{"formula": "HfSiO4", "sg": "I41/amd", "case": "vanadium replacing silicon", "xc": "DD-RSH-CAM", "shortest V–O bond length, q = -2 [Å]": 1.90, "off-center displacement of V (charge state -2) [Å]": 0.00, "shortest V–O bond length, q = -3 [Å]": 1.90, "off-center displacement of V (charge state -3) [Å]": 0.04}